Compound	Method	Remark	Result
a single Pt adatom on monolayer h-BN under 3% of biaxial tension	transition-state theory on PBEsol with r2SCAN+rVV10's prefactor	the same calculation in r2SCAN+rVV10 missed its lab check on barriers	rate per path of hopping in the easiest direction (25 °C) 0.019 s⁻¹; rate per path of hopping in the easiest direction (100 °C) 12 s⁻¹; rate per path of hopping in the easiest direction (250 °C) 19000 s⁻¹; rate per path of hopping in the easiest direction (400 °C) 1.1e+06 s⁻¹
single adatom of F on a one-layer-thick WS₂ sheet	transition-state theory on PBEsol with r2SCAN+rVV10's prefactor	the same calculation in r2SCAN+rVV10 missed its lab check on barriers	rate per path of hopping in the easiest direction (25 °C) 230000 s⁻¹; rate per path of hopping in the easiest direction (100 °C) 6.7e+06 s⁻¹; rate per path of hopping in the easiest direction (250 °C) 3.2e+08 s⁻¹; rate per path of hopping in the easiest direction (400 °C) 2.8e+09 s⁻¹
a single Ag adatom on Ti(0001) under 3% of biaxial compression	transition-state theory on RPBE	not checked against measurements; a barrier under about 0.01 eV isn't resolved; the program warned about an electronic state; the clean slab's structure differs between functionals; the prefactor is assumed, and may be tenfold off; only a scale, as the barrier is under 3 kT	rate per path of hopping in the easiest direction (25 °C) 5.1e+12 s⁻¹; rate per path of hopping in the easiest direction (100 °C) 6.7e+12 s⁻¹; rate per path of hopping in the easiest direction (250 °C) 9.8e+12 s⁻¹; rate per path of hopping in the easiest direction (400 °C) 1.3e+13 s⁻¹
a single Ir adatom on Ag(100)	transition-state theory on PBEsol with r2SCAN+rVV10's prefactor	the same calculation in r2SCAN+rVV10 missed its lab check on barriers; functionals disagree on its spin	rate per path of hopping in the easiest direction (25 °C) 8.3e-11 s⁻¹; rate per path of hopping in the easiest direction (100 °C) 2.9e-06 s⁻¹; rate per path of hopping in the easiest direction (250 °C) 0.44 s⁻¹; rate per path of hopping in the easiest direction (400 °C) 330 s⁻¹
a single P adatom on Rh(111)	transition-state theory on PBEsol	the same calculation in r2SCAN+rVV10 missed its lab check on barriers	rate per path of hopping in the easiest direction (25 °C) 210000 s⁻¹; rate per path of hopping in the easiest direction (100 °C) 6.5e+06 s⁻¹; rate per path of hopping in the easiest direction (250 °C) 3.3e+08 s⁻¹; rate per path of hopping in the easiest direction (400 °C) 2.9e+09 s⁻¹
adsorbed Pt monomer on W(110) stretched biaxially by 3%	transition-state theory on PBEsol with r2SCAN+rVV10's prefactor	not checked against measurements	rate per path of hopping in the easiest direction (25 °C) 41 s⁻¹; rate per path of hopping in the easiest direction (100 °C) 4600 s⁻¹; rate per path of hopping in the easiest direction (250 °C) 980000 s⁻¹; rate per path of hopping in the easiest direction (400 °C) 1.9e+07 s⁻¹
a single Au adatom on Ta(110) under 3% of biaxial compression	transition-state theory on PBEsol with r2SCAN+rVV10's prefactor	not checked against measurements	rate per path of hopping in the easiest direction (25 °C) 120000 s⁻¹; rate per path of hopping in the easiest direction (100 °C) 2.8e+06 s⁻¹; rate per path of hopping in the easiest direction (250 °C) 1.1e+08 s⁻¹; rate per path of hopping in the easiest direction (400 °C) 8e+08 s⁻¹
isolated Mg atom on Ru(0001) precovered with 1 ML of fcc-site H	transition-state theory on r2SCAN+rVV10	this method missed its lab check on barriers; a lower route may have been missed	rate per path of hopping in the easiest direction (25 °C) 110000 s⁻¹; rate per path of hopping in the easiest direction (100 °C) 4.3e+06 s⁻¹; rate per path of hopping in the easiest direction (250 °C) 2.8e+08 s⁻¹; rate per path of hopping in the easiest direction (400 °C) 2.8e+09 s⁻¹
one adsorbed tin atom on a dimerized Si(100)-(2×1) surface whose dimer atoms each carry a single chlorine atom	transition-state theory on HSE06//r2SCAN+rVV10 with r2SCAN+rVV10's prefactor	the same calculation in r2SCAN+rVV10 missed its lab check on barriers; the adatom is metastable, as it's lower once it enters or rearranges the surface; may depend on the cell and k-mesh	rate per path of hopping in the easiest direction (25 °C) 4.1 s⁻¹; rate per path of hopping in the easiest direction (100 °C) 870 s⁻¹; rate per path of hopping in the easiest direction (250 °C) 380000 s⁻¹; rate per path of hopping in the easiest direction (400 °C) 1.1e+07 s⁻¹
a single Co adatom on Au(111) under 1.5% of biaxial tension	transition-state theory on r2SCAN+rVV10	not checked against measurements; only a scale, as the barrier is under 3 kT	rate per path of hopping in the easiest direction (250 °C) 3.2e+11 s⁻¹; rate per path of hopping in the easiest direction (400 °C) 5.3e+11 s⁻¹
isolated Al atom on a graphene sheet under 1.5% in-plane biaxial tensile strain	transition-state theory on PBEsol with r2SCAN+rVV10's prefactor	the same calculation in r2SCAN+rVV10 missed its lab check on barriers; only a scale, as the barrier is under 3 kT	rate per path of hopping in the easiest direction (400 °C) 1.9e+11 s⁻¹
a single W adatom on two layers of pseudomorphic Ru on Pt(111)	transition-state theory on RPBE	not checked against measurements; the added element's arrangement is assumed; the prefactor is assumed, and may be tenfold off	rate per path of hopping in the easiest direction (25 °C) 770 s⁻¹; rate per path of hopping in the easiest direction (100 °C) 95000 s⁻¹; rate per path of hopping in the easiest direction (250 °C) 2.5e+07 s⁻¹; rate per path of hopping in the easiest direction (400 °C) 5.7e+08 s⁻¹
single Pb atom adsorbed on Hf(0001)	transition-state theory on RPBE with PBEsol's prefactor	the same calculation in r2SCAN+rVV10 missed its lab check on barriers; the slab's magnetism may be an artefact; only a scale, as the barrier is under 3 kT	rate per path of hopping in the easiest direction (250 °C) 7.8e+10 s⁻¹; rate per path of hopping in the easiest direction (400 °C) 1.4e+11 s⁻¹
individual vanadium adatom on the surface of monolayer 1T-HfS₂	transition-state theory on rev-vdW-DF2 with r2SCAN+rVV10's prefactor	the same calculation in r2SCAN+rVV10 missed its lab check on barriers	rate per path of hopping in the easiest direction (25 °C) 8.5e-05 s⁻¹; rate per path of hopping in the easiest direction (100 °C) 0.21 s⁻¹; rate per path of hopping in the easiest direction (250 °C) 1600 s⁻¹; rate per path of hopping in the easiest direction (400 °C) 220000 s⁻¹
a single Hf adatom on Al(111)	transition-state theory on RPBE with r2SCAN+rVV10's prefactor	the same calculation in r2SCAN+rVV10 missed its lab check on barriers; only a scale, as the barrier is under 3 kT	rate per path of hopping in the easiest direction (25 °C) 9.7e+10 s⁻¹; rate per path of hopping in the easiest direction (100 °C) 1.6e+11 s⁻¹; rate per path of hopping in the easiest direction (250 °C) 2.8e+11 s⁻¹; rate per path of hopping in the easiest direction (400 °C) 3.9e+11 s⁻¹
single adatom of Si on a one-layer-thick MoTe₂ sheet	transition-state theory on HSE06//r2SCAN+rVV10 with r2SCAN+rVV10's prefactor	the same calculation in r2SCAN+rVV10 missed its lab check on barriers; functionals disagree on its spin; only a scale, as the barrier is under 3 kT	rate per path of hopping in the easiest direction (100 °C) 3.8e+10 s⁻¹; rate per path of hopping in the easiest direction (250 °C) 8.5e+10 s⁻¹; rate per path of hopping in the easiest direction (400 °C) 1.3e+11 s⁻¹